Q: What does WC give for a sheet of InGaSSe in R3m (1 layer)?
A: The computed band gap is 1.23 eV.

Q: What does PET-OMat-S (machine-learned potential) give for the (0001) surface of β-Si3N4 in P63/m (7.3 Å film)?
A: The γ_surf is 2.73 J/m2.
Experimentally, Si3N4 (phase not stated) has a mean surface energy of 1.8 J/m² (powder, clean, not oxidised).

Task: estimate the PBE result for a nanosheet of NbV3S4Se4 (remark: doubtful: the cell and its end members may not have kept one structure).
Answer: mixing energy relative to isostructural VSSe and NbSSe sheets 3.096 meV/atom

Q: What does PBEsol give for the (11-20) WC-type MoN surface in P-6m2, no. 187 (8.6 Å thick film)?
A: The D(E) averaged from about 0.2 eV below to about 0.2 eV above EF is 0.600 states/eV per atom.

Task: estimate the PBE result for the (110) CsCl-type GaCo surface (12.2 Å thick film).
Answer: γ_surf 1.36 J/m2

Q: What does PBEsol give for a (0001) thin film of Cu2Al3 (~10 Å thick, outermost Al replaced by Sn)?
A: The mean nearest-neighbour distance is 2.513 Å, the thickness between the outermost atoms is 9.188 Å and the nearest-neighbour distance from a substitution site to the rest of the slab is 2.735 Å.

Q: What does PBEsol give for Sc3InSi4O14 in C2, no. 5?
A: The mean nearest-neighbour (NN) distance of indium for a coordination number of 6 is 2.170 Å and the mean nearest-neighbour (NN) distance of scandium for a coordination number of 6 is 2.120 Å.

Task: estimate the PET-OMAD-S (machine-learned potential) result for the (111) surface of L12 MgAg3 in Pm-3m (4.7 Å film).
Answer: γ_surf 0.93 J/m2

Task: estimate the HSE06@PBE result for the (010) BiSeCl surface in Pnma, no. 62 (4.2 Å thick film).
Answer: computed band gap 3.17 eV

Task: estimate the PBE result for a neutral N vacancy in Zr3CN2 in P-3m1 (24-atom cell, from the pure elements) (remark: doubtful: it includes the strain energy of another functional's geometry).
Answer: ΔEf 3.16 eV

Task: estimate the SevenNet-0 (machine-learned potential) result for TiTaW2 in Cmm2, no. 35.
Answer: min. optical phonon freq. at Γ (imag. as negative) 45.98 cm-1

Task: estimate the PET-OMat-S+D3(BJ) (machine-learned potential) result for the (11-20) GaAlN2 surface in P3m1, no. 156 (6.3 Å thick film).
Answer: γ_surf 2.36 J/m2

Q: What does PBE+D3(BJ) give for the Ge_In defect in InAlGa2As3Sb in P1, no. 1 (substitution level 1/4)?
A: The computed electronic gap between occupied and empty levels is 0.000 eV.

Task: estimate the PBE result for a neutral O vacancy (site 2 of 3) in Si2GeO6 in C2 (36-atom cell).
Answer: average nearest-neighbor outward relaxation at the defect site -0.277 Å and maximum host-atom displacement 0.581 Å

Q: What does PET-OMAD-S+D3(BJ) (machine-learned potential) give for a nanosheet of ZnCl2 in P4_2/nmc, no. 137 (2-layer slab)?
A: The cleaving energy is 0.27 J/m2.

Task: estimate the HSE06@PBE result for a sheet of ZnSe in P4/nmm (2 layers).
Answer: computed band gap 2.97 eV
When ZnSe (F-43m) is measured, the band gap is 2.7 eV (p-type).

Task: estimate the PET-OMAD-S (machine-learned potential) result for the (010) surface of Pt2GeSi in P21/m (7.3 Å film).
Answer: γ_surf 1.50 J/m2

Task: estimate the r2SCAN+D3(BJ) result for TaS2 in R-3m, no. 166.
Answer: lattice parameter a 3.364 Å, unit-cell parameter c 35.91 Å, volumetric mass density 6.938 g/cm³, mean nearest-neighbour distance 2.465 Å and average spacing between neighboring layers 5.986 Å
When it is measured, a = 3.32 Å (γ, C19 type, X-ray diffraction). When TaS2 (trigonal) is measured, the density is 7.16 g/cm³ (powder, x-ray diffraction).

Task: estimate the LAK result for CdZnPF in P-6m2, no. 187.
Answer: D(E) averaged from about 0.4 eV below to about 0.4 eV above EF 0.055 states/eV per atom

Q: What does PBEsol give for the (100) In2GaAs3 surface in I-4m2, no. 119 (8.4 Å thick film)?
A: The γ_surf is 0.57 J/m2.

Q: What does PBE give for the (11-20) B2PSb surface in P3m1, no. 156 (3.5 Å thick film)?
A: The γ_surf is 0.69 J/m2.

Task: estimate the PBE result for the C_N defect in Al3NO3 in R-3m, no. 166 (substitution level 1/4).
Answer: lattice parameter a 5.685 Å, unit-cell parameter c 14.27 Å, average distance from the dopant site to its 4 nearest neighbors 1.974 Å and ΔV_atom/V_atom 1.359 %

Task: estimate the PBEsol result for the neutral V_Cd defect in ZnCdSe2 in R3m, no. 160 (28-atom supercell, elemental reference states).
Answer: ΔEf 2.94 eV

Task: estimate the vdW-DF2 result for the (001) HfPtSi surface in Pnma, no. 62 (18.7 Å thick film) (remark: doubtful: it includes the strain energy of another functional's geometry).
Answer: γ_surf 1.82 J/m2